Computed values

r2SCAN with HSE06 band edges run on TiAs2O7 in C2/c, As(Ti) center (remark: further charges may be stable) finished: PL FWHM (300 K, hole capture, initial charge -1) = 0.67 eV
r2SCAN with HSE06 band edges run on rutile SnO2, O(i) center finished: PL FWHM (300 K, electron capture, initial charge +1) = 0.61 eV
r2SCAN with HSE06 band edges run on CaSc2S4 in Pnma, Co(Sc) center, 4c lattice site at (0.09, 0.25, 0.9) in reduced coordinates finished: PL FWHM (300 K, electron capture, initial charge +1) = 0.33 eV
r2SCAN with HSE06 band edges run on Sc6TeO12 in R-3, Mg on Sc's site (remark: further charges may be stable) finished: PL FWHM (300 K, electron capture, initial charge 0) = 0.69 eV
r2SCAN with HSE06 band edges run on SrO3 in Aea2, N on O's site, site 4a at 0 0 0.47 finished: PL FWHM (300 K, hole capture, initial charge -1) = 0.79 eV
DFT-HSE06 run on ordered Mg0.75Cd0.25Te in P-43m, Ni(Mg) center finished: PL FWHM (300 K, hole capture, initial charge -1) = 0.25 eV
r2SCAN with HSE06 band edges run on LiNbO3-type MgSnO3, V(Mg) center finished: PL FWHM (300 K, electron capture, initial charge -1) = 0.65 eV
r2SCAN with HSE06 band edges run on MgCoBO4 in Pnma, Co(i) center finished: PL FWHM (300 K, hole capture, initial charge +1) = 0.49 eV
r2SCAN+rVV10 with HSE06 band edges run on Ca2BiF in P21/c, O(F) center (remark: further charges may be stable) finished: PL FWHM (300 K, electron capture, initial charge 0) = 0.41 eV
r2SCAN with HSE06 band edges run on ordered In0.75Ga0.25P in P-43m, V(Ga) center finished: PL FWHM (300 K, hole capture, initial charge -3) = 0.20 eV
r2SCAN+rVV10 with HSE06 band edges run on BaMgBiF in P4/nmm, Co on Mg's site finished: PL FWHM (300 K, electron capture, initial charge 0) = 0.32 eV
r2SCAN with HSE06 band edges run on luzonite-type InGa3P4 in P-43m, P on Ga's site finished: PL FWHM (300 K, electron capture, initial charge +2) = 0.31 eV
r2SCAN with HSE06 band edges run on ZrP2O7 in Pnnm, N(O) center, 2c lattice site at (0, 0.5, 0) in reduced coordinates (remark: The perfect crystal gains by a distortion that a defect or a carrier set off in another calculation, so it is probably unstable at 0 K, and these numbers are for the undistorted form) finished: PL FWHM (300 K, electron capture, initial charge 0) = 0.90 eV
r2SCAN with HSE06 band edges run on zircon-type ScPO4 in I41/amd, Mg on Sc's site (remark: further charges may be stable) finished: PL FWHM (300 K, electron capture, initial charge 0) = 0.73 eV
r2SCAN with HSE06 band edges run on K3Ge(OH)S3·H2O in P-1, S(Ge) center (remark: further charges may be stable) finished: PL FWHM (300 K, electron capture, initial charge +2) = 0.70 eV
r2SCAN with HSE06 band edges run on ordered ZnGeAs0.5P1.5 in C2, V(As) center (remark: further charges may be stable) finished: PL FWHM (300 K, electron capture, initial charge 0) = 0.27 eV